First-principles data

Q: What does r2SCAN+rVV10 give for a (110)-oriented surface of TaSi2C3 in Cmc2_1, orthorhombic (14.8 Å slab)?
A: The surface energy is 2.73 J/m2.

Q: What does DFT-LDA give for a (100)-oriented surface of NiAgCu2 in I4/mmm, tetragonal (7.5 Å slab)?
A: The work function is 4.93 eV.